{"formula": "hexagonal Zr₂Co₁₂P₇", "sg": "P-6", "case": "substitutional Te impurity at the P site (Te_{P}) (site 1 of 3), substituted fraction x = 1/14", "xc": "GGA-PBEsol", "unit-cell edge length a [Å]": 8.911, "lattice parameter c [Å]": 3.499, "average of the 3 shortest interatomic distances from the doping site [Å]": 2.324, "relative change in volume per atom [%]": 2.291}
{"formula": "monoclinic Ba₂InSnAs", "sg": "P2₁/m", "xc": "MACE-MPA-0 (machine-learned potential)", "GH [GPa]": 11.38, "modulus of elasticity (Hill average) [GPa]": 29.10, "Poisson's ratio (Voigt–Reuss–Hill average)": 0.279, "speed of sound (longitudinal, polycrystalline) [km s⁻¹]": 2.722, "polycrystalline transverse sound velocity [km s⁻¹]": 1.507, "Debye temperature from elastic constants [K]": 147.8}
{"formula": "trigonal BaSrCu₂Si₂", "sg": "P-3m1", "xc": "SG4", "density of states within about 0.2 eV of the Fermi energy [states/eV per atom]": 0.679}
{"formula": "trigonal IrAg₂CuAl₄", "sg": "P3m1", "case": "substitutional Ni impurity at the Ir site (Ni_{Ir}), substituted fraction x = 1/4", "xc": "r²SCAN", "energy of substitution [eV]": 0.9}
{"formula": "hexagonal Sr₃AuIn₃Ge₂", "sg": "P-62m", "case": "(10-10)-oriented surface, 13.0 Å thick film", "xc": "PET-OMAD-S (machine-learned potential)", "surface energy γ [J m⁻²]": 0.7}
{"formula": "tetragonal SrNi₂P₂", "sg": "I4/mmm", "case": "(100)-oriented surface, 11.7 Å thick film", "xc": "r²SCAN", "density of states within about 0.2 eV of the Fermi energy [states/eV per atom]": 0.629}
{"formula": "orthorhombic Pd₄Au₃", "sg": "Immm", "case": "(110)-oriented surface, 11.4 Å thick film", "xc": "HSE", "calculated E_gap [eV]": 0.0}
{"formula": "cubic Mo₆CuPt", "sg": "Pm-3", "xc": "r²SCAN", "theoretical density [g/cm³]": 11.46, "average distance from each atom to its closest neighbor [Å]": 2.514, "unit-cell edge length a [Å]": 4.944, "average distance from Pt to its 12 nearest neighbors [Å]": 2.773, "average distance from Cu to its 12 nearest neighbors [Å]": 2.754}
{"formula": "tetragonal TiNbMo₂", "sg": "P4/mmm", "case": "substitutional Fe impurity at the Mo site (Fe_{Mo}), substituted fraction x = 1/16", "xc": "HSE", "energy of substitution [eV]": 0.7}
{"formula": "tetragonal AmOCl (americium(III) oxychloride)", "sg": "P4/nmm", "case": "(100)-oriented surface, 7.9 Å thick film", "xc": "HSEsol", "remark": "doubtful: it includes the strain energy of another functional's geometry", "surface energy γ [J m⁻²]": 0.8}
{"formula": "Y4Rh3Au", "sg": "P4/mmm", "case": "neutral Y-on-Rh antisite (site 2 of 2), 32-atom cell", "xc": "r²SCAN", "mean radial displacement of the defect's first coordination shell (positive outward) [Å]": 0.165, "maximum atomic displacement in the host lattice [Å]": 0.312}
{"formula": "tetragonal YMnAu₄", "sg": "P4/mmm", "case": "(110)-oriented surface, 7.5 Å thick film", "xc": "GGA-PBEsol", "remark": "doubtful", "spin polarisation in the vicinity of the Fermi level [%]": -23.59}
{"formula": "orthorhombic Fe₂CoNi₃", "sg": "Cmmm", "case": "(010)-oriented surface, 5.2 Å thick film", "xc": "r²SCAN", "work function φ [eV]": 4.7}
{"formula": "orthorhombic Ni₂InSn₂", "sg": "Pmmn", "xc": "TM", "remark": "doubtful: it includes the strain energy of another functional's geometry", "ΔHf [eV per atom]": -0.2}
{"formula": "LiVSi₂O₆ clinopyroxene", "sg": "C2/c", "case": "(001)-oriented surface, 9.9 Å thick film", "xc": "MVS", "ionization potential (IP) [eV]": 5.2}
{"formula": "MnFe₂Co", "case": "slab model of the (11-20) surface, about 7 Å thick, with rhenium in place of the outermost manganese", "xc": "MS-B86bl", "remark": "doubtful", "density of states within about 0.2 eV of the Fermi energy [states/eV per atom]": 0.942, "spin polarisation in the vicinity of the Fermi level [%]": -5.08, "largest local spin magnetic moment μ_spin [Bohr magnetons]": 2.729}